Calculated properties

* Y4Ag3Zn (P4/mmm), +2% biaxial strain in the (001) plane: PET-MAD-S 1.6 (machine-learned potential) elastic strain energy 5.476 meV/atom, mean biaxial stress (tension positive) 1.822 GPa
* tetragonal Sc$_{2}$MnAgC (P4/mmm), strained +2.25% in shear between [001] and [110]: MACE-MPA-0 (machine-learned potential) elastic strain energy 1.158 meV/atom, τ 1.042 GPa
* monoclinic HgZnSe$_{2}$ (Cm), under uniaxial strain of +1.5% in the [11$\bar{2}$0] direction: BEEF-vdW elastic strain energy 0.697 meV/atom, uniaxial stress σ (positive in tension) 0.617 GPa
* trigonal ZnBi$_{2}$ (P$\bar{3}$m1), strained +5.4% in shear between [1$\bar{1}$00] and [0001]: PET-OMat-S (machine-learned potential) (remark: doubtful: it relaxed to a cell whose proportions differ from the given one's by over 8%) elastic strain energy 1.143 meV/atom, τ 0.610 GPa
* rhombohedral Ga$_{2}$Al$_{5}$P$_{4}$As$_{3}$ (R3m), +0.5% isotropic strain within the (10$\bar{1}$0) plane: PET-OMAD-S (machine-learned potential) elastic strain energy 0.443 meV/atom, mean biaxial stress (tension positive) 0.691 GPa
* monoclinic Ca$_{2}$LaInS$_{4}$ (P2/m), -2.4% isotropic strain within the (001) plane: r2SCAN elastic strain energy 7.467 meV/atom, mean biaxial stress (tension positive) -1.932 GPa
* zircon-type ScVO4 (I41/amd), +1.5% biaxial strain in the (110) plane: r2SCAN elastic strain energy 3.362 meV/atom, mean biaxial stress (tension positive) 3.206 GPa
* tetragonal Sr$_{3}$Ge$_{2}$O$_{7}$ (I4/mmm), under uniaxial strain of +1.5% in the [110] direction: rigid-ion Morse (force field) elastic strain energy 2.008 meV/atom, uniaxial stress σ (positive in tension) 3.423 GPa
* orthorhombic HfZr$_{3}$Mo$_{2}$Si$_{4}$ (Amm2), -1% isotropic strain within the (001) plane: PET-OMAD-S (machine-learned potential) elastic strain energy 3.089 meV/atom, mean biaxial stress (tension positive) -3.023 GPa
* tetragonal SrPbMo$_{2}$O$_{8}$ (I$\bar{4}$), under uniaxial strain of +1.6% in the [001] direction: OFR2 elastic strain energy 0.731 meV/atom, uniaxial stress σ (positive in tension) 1.137 GPa
* tetragonal CrCu$_{2}$ZnN (P4/mmm), -3% isotropic strain within the (001) plane: PBEsol elastic strain energy 20.37 meV/atom, mean biaxial stress (tension positive) -10.34 GPa
* tetragonal Nb$_{5}$Se$_{4}$ (I4/m), under uniaxial strain of +0.75% in the [100] direction: PET-OMAD-S (machine-learned potential) elastic strain energy 0.329 meV/atom, uniaxial stress σ (positive in tension) 0.771 GPa
* cubic VCrMnGe (F$\bar{4}$3m), under uniaxial strain of -3.6% in the [110] direction: PET-OMat-S (machine-learned potential) elastic strain energy 12.77 meV/atom, uniaxial stress σ (positive in tension) -8.745 GPa
* trigonal ScGaAlN$_{3}$ (P3m1), strained +3.6% in shear between [0001] and [11$\bar{2}$0]: LDA elastic strain energy 4.909 meV/atom, τ 4.583 GPa
* CsCl-type ruthenium aluminide, strained +3% in shear between [001] and [110]: PET-MAD-S 1.6 (machine-learned potential) elastic strain energy 4.751 meV/atom, τ 3.793 GPa
* orthorhombic tridymite (SiO2) (C2221), +2% uniaxial strain along [100], other dimensions held: non-SCC DFTB (tight binding) elastic strain energy 1.072 meV/atom, uniaxial stress σ (positive in tension) 1.246 GPa